DFT results

Formula; Symmetry; Theory; Result
Al8 Cu4 Ni1; R-3m; r²SCAN; formation energy per atom -0.30 eV/atom
Br3 Cl1 Li4; I-42m; PBEsol, quasi-harmonic to first order; "mean linear thermal expansivity at 300 K calculated with the PBEsol functional 21.6 10⁻⁶/K; thermodynamic Gruneisen parameter γth from PBEsol at T = 300 K 0.85; thermal pressure coefficient αK_T at 300 K (PBEsol) 1.34 MPa/K"